Simulation summary

We ran DFT (PBE) on TiNbCN (I-4m2) and found that its density of electronic states g(E) within roughly 0.4 eV on either side of the Fermi level is 0.351 states/eV per atom. When Pb_Ta (next to 4 Mo and 4 W) in Ta2WMo2 (I4mm) (25% Pb substitution) is calculated with DFT (PBE), the density of electronic states g(E) within roughly 0.4 eV on either side of the Fermi level is 0.766 states/eV per atom.